DFT results

Within r²SCAN, a (110) slab of TaW (Fd3̄m) (4.5 Å thick film) is found to have a surface energy of 2.97 J/m².

Al_Ga (6-fold site) in gallium oxide (P6₃/mmc) (1-in-16 replacement) was studied in r²SCAN, where its lattice constant a equals 3.148 Å, its lattice constant c equals 11.88 Å, its mean distance from the doped site to its 6 nearest neighbours equals 1.998 Å and its change in volume per atom equals -0.617 %.